DFT results

Co2PtPd [Pmmm], (110) surface, 6.5 Å film by DFT (PBE) → workfunction 5.1 eV
manganosite (MnO), (001) slab, 10.8 Å film by PBE+U (remark: not the ground state) → net spin moment 2.5 μ_B/atom
(001)-oriented B27 FeB surface, 7.9 Å film by DFT-LDA (remark: doubtful: it includes the strain energy of another functional's geometry) → surface formation energy 3.7 J m-2
(110)-oriented tetragonal Li$_2$ClBr surface [No. 123], 5.3 Å film by TPSS → calculated bandgap energy 5.6 eV